First-principles data

Al3V2 [No. 213], (001) facet, slab thickness = 6.6 Å by DFT-LDA => density of states within about 0.2 eV of the Fermi level 0.966 states/eV per atom
InAg2Au [No. 119], (100) facet, slab thickness = 4.2 Å by MS1 (remark: doubtful) => density of states within about 0.2 eV of the Fermi level 0.295 states/eV per atom
Au6Ca2Sb [No. 164], (10-10) facet, slab thickness = 11.0 Å by HISS => density of states within about 0.2 eV of the Fermi level 0.279 states/eV per atom
In2Hf, slab model of the (010) surface, roughly 14 Å in thickness, outermost In sites occupied by Al by DFT (r2SCAN) => density of states within about 0.2 eV of the Fermi level 0.342 states/eV per atom
In7Ir2Ca [No. 139], (100) facet, slab thickness = 6.8 Å by DFT (PBEsol) (remark: doubtful) => density of states within about 0.2 eV of the Fermi level 0.660 states/eV per atom
ZnRhMg [No. 139], (001) facet, slab thickness = 20.4 Å by hybrid DFT (HSE06) (remark: doubtful) => density of states within about 0.2 eV of the Fermi level 0.319 states/eV per atom
Au2ScMgSi2 [No. 187], (11-20) facet, slab thickness = 4.2 Å by DFT (PBEsol) => density of states within about 0.2 eV of the Fermi level 0.667 states/eV per atom
Mo3W2Nb2 [No. 12], (001) facet, slab thickness = 21.1 Å by DFT (r2SCAN) => density of states within about 0.2 eV of the Fermi level 0.591 states/eV per atom
RuTa4 [No. 87], (100) facet, slab thickness = 3.6 Å by mBEEF => density of states within about 0.2 eV of the Fermi level 0.970 states/eV per atom
In2Rh [No. 189], (10-10) facet, slab thickness = 19.2 Å by hybrid DFT (HSE06) => density of states within about 0.2 eV of the Fermi level 0.340 states/eV per atom
Nb2YB6 [No. 191], (10-10) facet, slab thickness = 9.4 Å by r2SCAN+SOC => density of states within about 0.2 eV of the Fermi level 0.335 states/eV per atom
Ni2Pt6Nb, slab model of the (100) surface, film thickness ~11 Å, plane indexed on the ordered lattice by MS-B86bl => density of states within about 0.2 eV of the Fermi level 0.871 states/eV per atom
FeCoScGe2 [No. 119], (100) facet, slab thickness = 3.9 Å by DFT-LDA => density of states within about 0.2 eV of the Fermi level 0.900 states/eV per atom, spin polarisation near the Fermi level -28.79 %, largest spin moment on one atom 1.683 μB
Mo4V3 [No. 139], (100) facet, slab thickness = 4.6 Å by r2SCAN+SOC => density of states within about 0.2 eV of the Fermi level 1.070 states/eV per atom
RhCr [No. 123], (110) facet, slab thickness = 5.5 Å by BLYP => density of states within about 0.2 eV of the Fermi level 1.640 states/eV per atom, spin polarisation near the Fermi level 42.81 %, largest spin moment on one atom 3.093 μB
Ni2Co3Ir [No. 156] by HISS => density of states within about 0.2 eV of the Fermi level 0.264 states/eV per atom, spin polarisation near the Fermi level -14.84 %
La4YGa5 [P4/mmm], (110) surface, 5.2 Å film by DFT (r2SCAN) (remark: doubtful) => density of states within about 0.2 eV of the Fermi level 0.652 states/eV per atom
NiPo [No. 194], (10-10) facet, slab thickness = 3.6 Å by HSE12s => density of states within about 0.2 eV of the Fermi level 0.357 states/eV per atom
Sn2AgAu3 [No. 63], (100) facet, slab thickness = 12.0 Å by DFT (r2SCAN) => density of states within about 0.2 eV of the Fermi level 0.311 states/eV per atom
Ag3SiTe4 [No. 31], (010) facet, slab thickness = 7.6 Å by DFT-LDA => density of states within about 0.2 eV of the Fermi level 0.347 states/eV per atom
ZnPdLa4 [No. 124], (101) facet, slab thickness = 7.0 Å by WC => density of states within about 0.2 eV of the Fermi level 1.333 states/eV per atom
In3PtBa [No. 129], (100) facet, slab thickness = 9.6 Å by hybrid DFT (HSE06) => density of states within about 0.2 eV of the Fermi level 0.486 states/eV per atom
Cu8Au [No. 139], (110) facet, slab thickness = 10.9 Å by DFT (r2SCAN) (remark: doubtful) => density of states within about 0.2 eV of the Fermi level 0.340 states/eV per atom
GaCuPdHf [No. 216], (110) facet, slab thickness = 8.8 Å by HLE17 => density of states within about 0.2 eV of the Fermi level 0.662 states/eV per atom
GaCu2Ca2 [No. 71], (100) facet, slab thickness = 8.5 Å by mBEEF (remark: doubtful) => density of states within about 0.2 eV of the Fermi level 0.456 states/eV per atom
Zn5Au2Co, slab model of the (100) surface, film thickness ~8 Å, plane indexed on the ordered lattice by SOGGA => density of states within about 0.2 eV of the Fermi level 0.371 states/eV per atom
TaMnCo2 [Fm-3m], (110) surface, 6.2 Å film by r2SCAN+rVV10 => density of states within about 0.2 eV of the Fermi level 0.736 states/eV per atom, spin polarisation near the Fermi level -29.57 %, largest spin moment on one atom 3.883 μB
NiIr4Y5 [No. 123], (101) facet, slab thickness = 9.8 Å by DFT (r2SCAN) => density of states within about 0.2 eV of the Fermi level 0.585 states/eV per atom
RhMnZr2, slab model of the (110) surface, thickness ≈ 11 Å by DFT (PBEsol) => density of states within about 0.2 eV of the Fermi level 0.768 states/eV per atom, spin polarisation near the Fermi level -41.14 %, largest spin moment on one atom 2.411 μB
NbW4Mo [Cmm2], (010) surface, 13.4 Å film by hybrid DFT (HSE06) => density of states within about 0.2 eV of the Fermi level 0.495 states/eV per atom
Ir2ZnAl [Fm-3m], (110) surface, 6.3 Å film by DFT-LDA (remark: doubtful) => density of states within about 0.2 eV of the Fermi level 0.737 states/eV per atom
NbNiP2 [No. 194], (10-10) facet, slab thickness = 11.6 Å by hybrid DFT (HSE06) => density of states within about 0.2 eV of the Fermi level 0.368 states/eV per atom